| compound | symmetry | system | theory | remark | result |
|---|---|---|---|---|---|
| HfNbS<sub>3</sub>Te | P3m1, #156 | - | r²SCAN+rVV10 | doubtful | density of states within about 0.2 eV of the Fermi level 0.500 states/eV per atom |
| CsGaSe<sub>2</sub> | C2/c, #15 | - | PBEsol | - | calculated smallest direct gap 2.495 eV |
| Co<sub>3</sub>Pt<sub>4</sub>Cu<sub>5</sub> | P3m1, #156 | -0.75% uniaxial strain parallel to [11-20] | r2SCAN | - | density of states within about 0.4 eV of the Fermi level 0.644 states/eV per atom; spin polarisation near the Fermi level -30.17 %; largest spin moment on one atom 2.098 μB; energy relative to the unstrained cell 0.645 meV/atom; uniaxial stress, positive in tension -2.238 GPa |
| Mg2TiSiN4 | Pmn21 | - | DD-RSH-CAM | - | calculated smallest direct gap 5.134 eV |